formula; symmetry; functional; remark; ΔE_mix vs. C2 CsTaOCl4 and C2 CsTaOBr4 [meV atom⁻¹]
Br3ClCsOTa; P1; HSE06; doubtful: it includes the strain energy of another functional's geometry; -1.409